DFT results

| Formula | Space group | Theory | Calculated Eg [eV] |
|---|---|---|---|
| ZrNi4In | F-43m | HSE06 | 0.00 |